| Formula | Symmetry | System | Functional | Remark | Defect formation enthalpy ΔHf [eV] |
|---|---|---|---|---|---|
| FrRb3Se2 | No. 115 | neutral Fr-site vacancy, 24-atom cell, from the pure elements | LDA | doubtful: it includes the strain energy of another functional's geometry | 2.68 |
| Sr2MgGa3Sn4 | No. 21 | neutral Sn-site vacancy (site 2 of 3), 30-atom cell, from the pure elements | PBEsol | doubtful | 0.15 |
| Y3PdAuAgIn3 | No. 143 | neutral N interstitial defect, 27-atom cell, from the pure elements | r2SCAN+D3(BJ) | - | -0.24 |
| Li2Cd2PSb | No. 160 | neutral antisite Li on the Cd sublattice (next to 6 Li, 3 P and 1 Sb), 24-atom cell, from the pure elements | PBEsol+D3 | doubtful: it includes the strain energy of another functional's geometry | -0.55 |